Calculated properties

| crystal | space group | system | theory | remark | result |
|---|---|---|---|---|---|
| Pt2AuAg8 | C2/m | (001) facet, 12.2 Å thin film | r2SCAN meta-GGA | - | work function 4.44 eV |
| Hf3ZrC3N | Cm | neutral V(N) (next to 3 Hf and 3 Zr), simulation box of 48 atoms | r2SCAN meta-GGA | - | avg. 1NN radial relaxation around the defect (+ outward, − inward) 0.086 angstrom; maximum host-atom displacement 0.097 angstrom |
| Zr3Sb4 | I4/mmm | Nb(Zr) (14-fold site), substituted fraction x = 1/15 | mBEEF | - | mean density of states in a window of roughly ±0.4 eV centred on E_F 0.531 states/eV per atom |
| Ni5SnAs2 | Immm | (001) facet, 5.6 Å thin film | PBEsol+DMFT | - | largest long-lived d-shell local moment in the paramagnetic state 0.121 Bohr magnetons; maximum short-time (τ = 0) d-shell moment 1.000 Bohr magnetons; m*/m_band 1.457 |
| Co8Cu | I4/mmm | (001) facet, 7.0 Å thin film | r2SCAN meta-GGA | - | specific surface energy 2.42 J m-2 |
| Rh3Co7 | Cm | Pt(Rh) (next to 10 Co and 2 Rh), substituted fraction x = 1/9 | r²SCAN+rVV10 | - | mean density of states in a window of roughly ±0.4 eV centred on E_F 0.814 states/eV per atom; spin polarization around the Fermi energy -57.74 %; net spin magnetization integrated over the cell 45.72 Bohr magnetons; largest local magnetic moment (spin contribution) 2.056 Bohr magnetons |
| BaSrCrO4 | P21/m | (010) facet, 8.7 Å thin film | r²SCAN+rVV10 | - | largest local magnetic moment (spin contribution) 1.562 Bohr magnetons |
| Pt4Ag | - | (101) thin film, thickness ≈ 10 Å, indexed as {531} in the underlying cubic cell, Pd substituted for the outermost Pt | r2SCAN meta-GGA | - | work function 4.74 eV |
| CoNi4 | I4/m | (001) facet, 6.9 Å thin film | PET-OMat-S (machine-learned potential) | - | specific surface energy 2.49 J m-2 |
| Pb8Sn4S9BrSe2 | Cm | close dopant pair | mBEEF | doubtful: it includes the strain energy of another functional's geometry | pair interaction energy (negative = attractive) 0.327 eV |
| stannite Cu2ZnGeTe4 | - | Ga(Cu), substituted fraction x = 1/8 | HSE06 hybrid DFT | - | substitution energy 1.01 eV |
| Li2AlGaTe2Se2 | P1 | - | PBE0 | doubtful: it includes the strain energy of another functional's geometry | E_mix (ref. Li2AlGaTe4 and Li2AlGaSe4, both Pc) 15.48 meV/atom |